Calculated properties

- Al₃Ga₂InP₆ in Cm: revPBE (remark: doubtful: it includes the strain energy of another functional's geometry) energy relative to the composition-weighted average of GaAlP₂ and InAlP₂ in their R3m forms -0.655 meV/atom